Simulation summary

clean Si0.5Ge0.5(100)-p(2×2) with buckled dimers, etch step NF3(g) → F (on 1 Si) + NF2 (on 1 Ge) (NF3 breaking its N-F bond), 1.22 nm² cell
functional: r2SCAN+rVV10
remark: one random arrangement of the alloy
fluorine–nitrogen separation in the transition state for the bond that breaks: 1.54 Å
TS imaginary frequency (lower bound): 325 cm⁻¹